DFT results

With LDA, we obtain for a neutral O interstitial in tetragonal Cu₄CsS₃ (P4/mmm, #123) (32-atom supercell, referenced to the pure elements) (remark: doubtful: it includes the strain energy of another functional's geometry) a formation energy E_f of -1.49 eV.
Calculations on tetragonal Cu₂MgGeSe₄ (I4̄2m, #121) with PET-OMat-S (machine-learned potential) yield a lowest ω_opt(Γ) (< 0 if imaginary) of 57.72 cm-1.
With HSE06, we obtain for spinel Ga₂MgO₄ (Fd3̄m, #227) a volume of 10.4 Å3/atom.
Calculations on orthorhombic Pt₂B (010) (Fddd, #70) (t_film = 8.6 Å) with MS1 yield a work function φ of 5.41 eV.
Calculations on a neutral As-site vacancy (next to 4 Ga) in trigonal Al₃Ga₅N₆As₂ (P3m1, #156) (48-atom supercell, referenced to the pure elements) with HSE06 (remark: doubtful: it includes the strain energy of another functional's geometry) yield a formation energy E_f of -2.24 eV.
With LDA, we obtain for trigonal Al₃GaAs₃Sb (112̄0) (P3m1, #156) (t_film = 6.1 Å) (remark: doubtful: it includes the strain energy of another functional's geometry) an E_surf of 0.77 J m-2.
With optPBE-vdW, we obtain for monoclinic Sn₂GeSe₄ (C2/m, #12) a calculated E_g of 0.00 eV.
Calculations on the (010) surface of BeZnTe2 (Cm) (6.2 Å film) with PBEsol yield an ionization potential (IP) of 5.32 eV.
With rev-vdW-DF2, we obtain for hexagonal WSTe (P6₃mc, #186) a volume of 21.2 Å3/atom.
With vdW-DF2, we obtain for a neutral Si-on-Ge antisite (site 4 of 7) in rhombohedral Sn₃Ge₇Si₆ (R3m, #160) (48-atom supercell, referenced to the pure elements) (remark: doubtful: it includes the strain energy of another functional's geometry) a formation energy E_f of -0.04 eV.
With PBEsol, we obtain for a neutral Ti-site vacancy in orthorhombic Ti₂PbBaO₆ (Amm2, #38) (cell size N_atoms = 30) a mean outward NN displacement Δr around the defect of 0.180 Å and a max. displacement of host atoms of 0.884 Å.
Calculations on Ba2CPNBr2 (Cm) with PBEsol yield a compression modulus of 30 GPa.
With GAM, we obtain for tetragonal NiTiHfSi₂ (100) (I4̄m2, #119) (t_film = 5.7 Å) a work function φ of 3.93 eV.
With LDA, we obtain for rhombohedral TlLaSeTe (112̄0) (R3m, #160) (t_film = 4.5 Å) an ionization potential (IP) of 5.18 eV.
Calculations on a neutral Ti-site vacancy (site 1 of 2) in monoclinic Ti₃Nb₂HfC₆ (C2/m, #12) (cell size N_atoms = 36) with HSE06 yield a density of states within about 0.4 eV of the Fermi energy of 0.179 states/eV per atom.
With r2SCAN+rVV10, we obtain for Fe at the vanadium position in orthorhombic V₂SrO₅ (Pmmn, #59) (substitution level 1/8) (remark: doubtful: the moment doesn't fit the electron count, so bands are partly filled on this k-mesh) a total magnetic moment per cell of 3.511 μB and a maximum site-projected spin moment of 3.672 μB.
With LDA, we obtain for monoclinic GaAl₃Ba₂Se₈ (Pm, #6) a directionally averaged hole effective mass (harmonic mean) of 0.812 m_0.
With PBEsol, we obtain for a (100) film of InPt₄ (approximately 9 Å thick, {310} in cubic notation, with palladium replacing the outermost platinum) a calculated E_g of 0.00 eV.
With PBEsol, we obtain for Hf4C2SbAs (P-6m2) a lowest ω_opt(Γ) (< 0 if imaginary) of 67.75 cm-1.
Calculations on orthorhombic Ti₂ZrN₄ (Cmcm, #63) with PBEsol yield a compression modulus of 267 GPa.
Calculations on a neutral Zn-site vacancy in orthorhombic Zn₃Ag₄ (Cmmm, #65) (in the zinc-rich limit, using a cell of 28 atoms) with r2SCAN+D4 (remark: doubtful) yield a formation energy E_f of 0.53 eV.
With TASK, we obtain for triclinic NbCaO₄ (110) (P1̄, #2) (t_film = 3.7 Å) a calculated minimum vertical band gap of 3.802 eV.
Calculations on a neutral Te-site vacancy (next to 3 Be and 1 Zn) in trigonal ZnBeMgTe₃ (P3m1, #156) (24-atom supercell, referenced to the pure elements) with PET-OMAD-S+D3(BJ) (machine-learned potential) yield a formation energy E_f of 3.69 eV.
Calculations on Ge at the Sb position (site 5 of 6) in monoclinic GaInSb₂ (Pm, #6) (substitution level 1/12) with SCAN+rVV10 (remark: doubtful: it includes the strain energy of another functional's geometry) yield a ΔE_sub of 0.48 eV.